First-principles data

Crystal, Symmetry, System, Functional, Remark, Result
diamond cubic Si, Fd-3m, "interstitial Rh, charge 0, spin 1/2, about C2v symmetry, nucleus: Rh with 10 Si at 2.41 to 2.89 Å, part of the defect and with the most spin", HSE06 hybrid DFT, sensitive to the k-mesh, Voronoi spin population of the atom 0.487 electrons; s-projected spin magnetization within the atom's PAW sphere 0.001 electrons; PAW-sphere p spin population of the atom -0.001 electrons; d-orbital spin population in the atom's PAW sphere 0.482 electrons
4H-SiC, P6₃mc, "interstitial fluorine complexed with a silicon vacancy, 4H polytype, charge -1, spin 1, on the hexagonal site of Si, about Cs symmetry, nucleus: Si with 4 C at 1.82 to 1.90 Å, 1.82 Å from the atom with the most spin, mean of 4 alike", DD-PBE0 on HSE06 geometries, -, Voronoi spin population of the atom 0.007 electrons